First-principles data

NF₃ adsorbed on a freestanding MoS₂ monolayer with one S vacancy per 16 top-layer S sites, coverage 0.72 × 10¹⁴ cm⁻², molecular state by r2SCAN+rVV10 (remark: at best metastable, as a reacted form is lower in r2SCAN+rVV10) => smallest interatomic distance between non-bonded adsorbate F and surface S atoms 3.32 Å, largest change in fluorine-nitrogen bond length on adsorption 0.002 Å